{"compound": "NaMgAlB26C6N20", "space_group": "P3, No. 143", "method": "DFT (r2SCAN)", "density [g/cm³]": 2.21, "energy relative to competing phases [meV atom⁻¹]": 78, "cohesive energy [eV/atom]": 6.60}
{"compound": "BaGeSe2", "space_group": "Pbcm, No. 57", "method": "DFT (r2SCAN)", "density [g/cm³]": 4.78, "energy relative to competing phases [meV atom⁻¹]": 117, "cohesive energy [eV/atom]": 4.02}
{"compound": "Co3Si", "space_group": "Fm-3m, No. 225", "system": "no spin", "method": "DFT (r2SCAN)", "density [g/cm³]": 8.30, "cohesive energy [eV/atom]": 4.64, "total DOS at the Fermi energy [per eV per atom]": 2.386}
{"compound": "CoPt2Al2", "space_group": "I4/mmm, No. 139", "method": "DFT (r2SCAN)", "density [g/cm³]": 12.46, "energy relative to competing phases [meV atom⁻¹]": 167, "cohesive energy [eV/atom]": 5.37, "total DOS at the Fermi energy [per eV per atom]": 0.32}